1. amorphous HfO2 with 6.7 F per nm², reaction C4H9S* → C4H8 + S* + H* at a full inhibitor layer of butanethiol (bound by BuSH + F* → C4H9S* + HF; 4.2 per nm²), 1.19 nm² cell: transition-state theory on ωB97M-V//r²SCAN+rVV10 (remark: r2SCAN+rVV10 missed its lab check on layers' densities and losses; one patch of a glass that a learned potential made; the loss may only thin the layer; the slab has a lower form) log₁₀ of the net reaction rate per surface site (s⁻¹) at 150 °C, side reactions ignored -17.3, log₁₀ of the net reaction rate per surface site (s⁻¹) at 250 °C, side reactions ignored -11.5, log₁₀ of the net reaction rate per surface site (s⁻¹) at 350 °C, side reactions ignored -7.5, log₁₀ of the net reaction rate per surface site (s⁻¹) at 450 °C, side reactions ignored -4.6
2. amorphous SiO2 with 4.1 OH per nm², reaction O-[C3H9Si]* + TiBr4 → O-TiBr3* + [C3H9Si]Br at a full inhibitor layer of (dimethylamino)trimethylsilane (bound by SiMe3(NMe2) + H* → SiC3H9* + C2H7N; 2.8 per nm²), 1.45 nm² cell, gas at 10 Pa: transition-state theory on rev-vdW-DF2//r²SCAN+rVV10 (remark: not checked against measurements; one patch of a glass that a learned potential made; the slab has a lower form; with estimated vibrations) log₁₀ of the net reaction rate per surface site (s⁻¹) at 250 °C, side reactions ignored -17.2, log₁₀ of the net reaction rate per surface site (s⁻¹) at 400 °C, side reactions ignored -13.6, log₁₀ of the net reaction rate per surface site (s⁻¹) at 550 °C, side reactions ignored -11.2
3. clean Ru(0001), reaction RuO4 → RuO3* + O* at a full inhibitor layer of octylphosphonic acid (bound by OctPO3H2 → PC8H18O3* + ½ H2; 5.7 per nm²), less one molecule per cell,, 1.57 nm² surface unit cell, gas-phase pressure of 10 Pa: transition-state theory on optB88-vdW//r²SCAN+rVV10 (remark: not checked against measurements; a structure isn't fully relaxed; from a constrained structure, not a true saddle; other bonds change too; the adsorbed precursor is ionized, so this holds only at about one per cell; the reference layer relaxed to a lower form; the top may be a constrained point on the way into the layer; with estimated vibrations) log₁₀ of the net reaction rate per surface site (s⁻¹) at 150 °C, side reactions ignored 4.3, log₁₀ of the net reaction rate per surface site (s⁻¹) at 250 °C, side reactions ignored 4.3, log₁₀ of the net reaction rate per surface site (s⁻¹) at 350 °C, side reactions ignored 4.2
4. bare W(110), reaction MoCl5 → MoCl4* + Cl* at a full inhibitor layer of (3-aminopropyl)triethoxysilane (bound by APTES → SiC7H18NO2* + C2H5O*; 1.3 per nm²), 1.48 nm² cell, gas at 10 Pa: transition-state theory on r²SCAN+rVV10 (remark: not checked against measurements; from a constrained structure, not a true saddle; other bonds change too; the adsorbed precursor is ionized, so this holds only at about one per cell; the reference layer relaxed to a lower form; with estimated vibrations) log₁₀ of the net reaction rate per surface site (s⁻¹) at 250 °C, side reactions ignored 4.1, log₁₀ of the net reaction rate per surface site (s⁻¹) at 400 °C, side reactions ignored 4.1, log₁₀ of the net reaction rate per surface site (s⁻¹) at 550 °C, side reactions ignored 4.0
5. TiN(111) capped by 1 ML O in the next-layer N positions, with one in three O bearing H, reaction O-H* + Ru(PhEt)(Et-chd) → O-Ru(Et-chd)(PhEt·H)* (Ru(PhEt)(Et-chd) = (1-ethyl-1,4-cyclohexadiene)(ethylbenzene)ruthenium), 0.93 nm² surface unit cell, gas-phase pressure of 10 Pa: transition-state theory on optB88-vdW//r²SCAN+rVV10 (remark: r2SCAN+rVV10 missed its lab check on sticking probabilities; a higher saddle may lie on the way; a structure isn't fully relaxed; crowded by its periodic images; the path runs on past a lower product; the product can fall back, so it assumes a further step that takes 1 s; with estimated vibrations) log₁₀ of the net reaction rate per surface site (s⁻¹) at 150 °C, side reactions ignored -15.1, log₁₀ of the net reaction rate per surface site (s⁻¹) at 250 °C, side reactions ignored -13.0, log₁₀ of the net reaction rate per surface site (s⁻¹) at 350 °C, side reactions ignored -13.5, log₁₀ of the net reaction rate per surface site (s⁻¹) at 450 °C, side reactions ignored -14.0
6. bare Cu(111), reaction Ru(tmm)(CO)3 → Ru(CO)3* + tmm* (Ru(tmm)(CO)3 = tricarbonyl(trimethylenemethane)ruthenium) at a full inhibitor layer of 1,2,4-triazole (bound by triazole → C2H2N3* + ½ H2; 5.4 per nm²), 1.48 nm² cell, gas at 10 Pa: transition-state theory on rev-vdW-DF2//r²SCAN+rVV10 (remark: not checked against measurements; a lower path may exist; from a constrained structure, not a true saddle; the final products' energy is unknown; the inhibitors move aside, over an unknown barrier; with estimated vibrations) log₁₀ of the net reaction rate per surface site (s⁻¹) at 150 °C, side reactions ignored -22.8, log₁₀ of the net reaction rate per surface site (s⁻¹) at 250 °C, side reactions ignored -18.5, log₁₀ of the net reaction rate per surface site (s⁻¹) at 350 °C, side reactions ignored -15.6